| Formula | Space group | System | Theory | Density of states within about 0.2 eV of the Fermi level [states/eV per atom] |
|---|---|---|---|---|
| B2CLuNi2 | I4/mmm | +3.6% isotropic strain within the (110) plane | PBE+SOC | 0.490 |